Calculated properties

PET-OMat-S (machine-learned potential) gives In2AlGa2P4As [Cm] a volume of 23.5 Å³/atom.
r2SCAN+rVV10 predicts that Co2Ga2Se5 (cobalt gallium selenide) [P-3m1, #164] has a density of states within about 0.2 eV of the Fermi level of 0.174 states/eV per atom, a spin polarisation near the Fermi level of 96.76 %, a shear modulus (Hill average) of 25.29 GPa, a Young's modulus (Hill average) of 64.21 GPa, an elastic constant C11 of 119.8 GPa and an elastic constant C12 of 38.56 GPa.
r2SCAN meta-GGA predicts that Hg3Zn2S5 (mercury zinc sulfide) [I-4m2, #119] has a density of 6.368 g/cm³, a mean distance to the nearest neighbour of 2.437 Å, a lattice constant a of 4.005 Å, a lattice constant c of 29.04 Å and a mean distance from the Hg site to its 4 nearest neighbours of 2.557 Å.
DFT (PBEsol) predicts that LiLuPdGe [F-43m] (remark: without LO-TO splitting) has a highest zone-center phonon of 360 cm-1.